Computed values

formula; system; theory; remark; result
InGaZnO4 in non-crystalline form; one Kr atom, guest at the saddle point, in the migration bottleneck of one glass model, centred 0.84 Å from the nearest atom before gas insertion, tightest contact Kr to Zn 2.53 Å; r2SCAN+rVV10; "a learned potential made the glass; bonds of the glass change; the gas only turns or shifts at the saddle; one of the path's saddles is unconfirmed, so the barrier may be too low; a lower path may be missing"; "maximum guest harmonic frequency in the frozen-host approximation 200 cm^-1; harmonic vibrational frequency of the guest's 2nd highest mode with the glass atoms frozen 140 cm^-1"
amorphous WO3; one Ar atom, at one cell's lowest site, centred 3.17 Å from the nearest atom of the undisturbed glass, closest contact Ar to O 3.24 Å, at rest; r2SCAN+rVV10; "a learned potential made the glass; its cells are open ones, with large voids"; "maximum guest harmonic frequency in the frozen-host approximation 70 cm^-1; harmonic vibrational frequency of the guest's 2nd highest mode with the glass atoms frozen 50 cm^-1; 3rd highest harmonic frequency of the guest (host atoms fixed) 30 cm^-1"
In2O3 in non-crystalline form; one H2O molecule, at rest in the lowest-energy site of one cell, centered 2.22 Å from the nearest atom of the pristine glass, shortest contact H–O 1.37 Å; r2SCAN+rVV10; "a learned potential made the glass; for the intact gas, which may also react with the glass"; "guest harm. vib. freq. (7th highest, glass fixed) 430 cm^-1; guest harm. vib. freq. (8th highest, glass fixed) 310 cm^-1; guest harm. vib. freq. (9th highest, glass fixed) 200 cm^-1"
GeO2 in non-crystalline form; one H2 molecule, at one cell's bottleneck, in a ring of 9 Ge and 9 O atoms, centred 2 Å from the nearest atom of the undisturbed glass, closest contact H to O 2.09 Å, at the transition state; r2SCAN+rVV10; a learned potential made the glass; "maximum guest harmonic frequency in the frozen-host approximation 4330 cm^-1; harmonic vibrational frequency of the guest's 2nd highest mode with the glass atoms frozen 840 cm^-1; 3rd highest harmonic frequency of the guest (host atoms fixed) 690 cm^-1; guest harm. vib. freq. (4th highest, glass fixed) 490 cm^-1; guest harm. vib. freq. (5th highest, glass fixed) 450 cm^-1"
MgAl2O4 in non-crystalline form; one He atom, at rest in the lowest-energy site of one cell, centered 2.67 Å from the nearest atom of the pristine glass, shortest contact He–O 2.69 Å; r2SCAN+rVV10; a learned potential made the glass; "maximum guest harmonic frequency in the frozen-host approximation 270 cm^-1; harmonic vibrational frequency of the guest's 2nd highest mode with the glass atoms frozen 190 cm^-1; 3rd highest harmonic frequency of the guest (host atoms fixed) 140 cm^-1"
GeSe2 in non-crystalline form; one Kr atom, at rest in the lowest-energy site of one cell, centered 3.34 Å from the nearest atom of the pristine glass, shortest contact Kr–Se 3.67 Å; r2SCAN+rVV10; a learned potential made the glass; "maximum guest harmonic frequency in the frozen-host approximation 70 cm^-1; harmonic vibrational frequency of the guest's 2nd highest mode with the glass atoms frozen 40 cm^-1; 3rd highest harmonic frequency of the guest (host atoms fixed) 40 cm^-1"
amorphous SiO2 of low density; one NO molecule, at one cell's lowest site, centred 3.03 Å from the nearest atom of the undisturbed glass, closest contact N to O 2.90 Å, at rest; r2SCAN+rVV10; "the glass is a bond-switching model; the search can miss sites where the gas takes an electron or reacts"; "maximum guest harmonic frequency in the frozen-host approximation 1990 cm^-1; harmonic vibrational frequency of the guest's 2nd highest mode with the glass atoms frozen 130 cm^-1; 3rd highest harmonic frequency of the guest (host atoms fixed) 100 cm^-1; guest harm. vib. freq. (4th highest, glass fixed) 80 cm^-1; guest harm. vib. freq. (5th highest, glass fixed) 70 cm^-1; guest harm. vib. freq. (6th highest, glass fixed) 40 cm^-1"
amorphous MgSiO3; one triplet O2 molecule, at one cell's bottleneck, in a ring of 2 Mg, 4 Si and 6 O atoms, centred 2 Å from the nearest atom of the undisturbed glass, closest contact O to O 2.31 Å, at the transition state; r2SCAN+rVV10; "a learned potential made the glass; bonds of the glass change; the search can miss sites where the gas takes an electron or reacts; a lower path may be missing"; "maximum guest harmonic frequency in the frozen-host approximation 1540 cm^-1; harmonic vibrational frequency of the guest's 2nd highest mode with the glass atoms frozen 320 cm^-1; 3rd highest harmonic frequency of the guest (host atoms fixed) 300 cm^-1; guest harm. vib. freq. (4th highest, glass fixed) 260 cm^-1; guest harm. vib. freq. (5th highest, glass fixed) 210 cm^-1"